Computed values

Ir thermal ALD process IrF₆/1,3-cyclohexadiene on Ir(111) (doses: 10 Pa for 2 s then 100 Pa for 10 s, with 5 s purges, chd: 1,3-cyclohexadiene) was studied in a mean-field microkinetic model on rev-vdW-DF2 (worse than guessing on published processes) (remark: this model missed its lab check; no growth of Ir; that may be false, as this functional puts deposition too far uphill), where its net Ir growth per cycle (100 °C) equals 0.00 atoms/nm², its net Ir growth per cycle (200 °C) equals 0.00 atoms/nm² and its net Ir growth per cycle (300 °C) equals 0.00 atoms/nm².